Simulation summary

We ran ωB97X-D3(BJ) on the gas-phase abstraction Sc(Me-amd)3 + OH → Sc(CH3NC(CH2)NCH3)(Me-amd)2 + H2O (Me-amd: N,N'-dimethylacetamidinate) and found that its Hirshfeld charge q(Sc) in the first product is 0.52 e, its d(O–H) of the new bond in the second product is 0.96 Å, its BO_Mayer(O–H) of the new bond in product 2 is 1.00 and its net charge on O in the second product from Hirshfeld population analysis is -0.33 e.